Calculated properties

RPBE on r²SCAN geometries run on HCl-modified Si(100) (0.8 HCl nm⁻² added to the bare p(2×2) buckled-dimer surface), recoil ejection of SiCl from the surface, center-of-mass impulse on SiCl along the outward normal, with its Si atom 1.94 Å below the highest atom and 3 Si-Si bonds to the substrate, cell area 1.18 nm², T = 0 K (remark: the same calculation in r2SCAN missed its lab check on differences between elements' cohesive energies) finished: single-point removal energy of neutral SiCl with no geometry optimization = 5.56 eV
r²SCAN run on Si0.5Ge0.5(100), with OH on each dimer's Si and H on its Ge, on alternate sides of the row, recoil ejection of H from the surface, topmost H, bonded to 1 surface O atom, initial velocity along the outward normal, 1.22 nm² supercell, T = 0 K (remark: not checked against measurements) finished: unrelaxed binding energy of H (cost of removal as a neutral atom, all atoms fixed) = 4.43 eV
HSE06 on r²SCAN geometries run on rearranged form of bare β-Si3N4(0001), recoil ejection of N from the surface, kick along the outward normal to the N atom, which has 2 N-Si bonds to the surface and is outermost, 1.50 nm² cell at 0 K (remark: not checked against measurements) finished: unrelaxed binding energy of N (cost of removal as a neutral atom, all atoms fixed) = 7.47 eV
RPBE on r²SCAN geometries run on initially bare monoclinic HfO2(-111), then modified (O replaced by 2 F: 0.8 per nm²), recoil ejection of HfF from the surface, kick along the outward normal to the group HfF as a whole with ligands that it shared with its neighbours, which has 5 Hf-O, 1 Hf-F and 1 F-Hf bonds to the surface and whose Hf lies 1.23 Å below the highest atom, 1.31 nm² cell at 0 K (remark: not checked against measurements) finished: single-point removal energy of neutral HfF with no geometry optimization = 19.09 eV
r²SCAN run on rearranged form of amorphous SiO2 with OH, then modified (added HF: 0.7 per nm²), recoil ejection of F from the surface, 1.45 nm² slab at 0 K, F launched along the outward normal from 1.47 Å below the top atom, 1 bond to substrate Si (remark: not checked against measurements; a learned potential made the glass) finished: unrelaxed binding energy of F (cost of removal as a neutral atom, all atoms fixed) = 7.09 eV
r²SCAN run on pristine Cu(111) after an uptake of 6.1 Cl atoms nm⁻², recoil ejection of Cl from the surface, 0.66 nm² slab at 0 K, outermost Cl launched along the outward normal, 3 bonds to substrate Cu (remark: this method missed its lab check on differences between elements' cohesive energies) finished: unrelaxed binding energy of Cl (cost of removal as a neutral atom, all atoms fixed) = 3.48 eV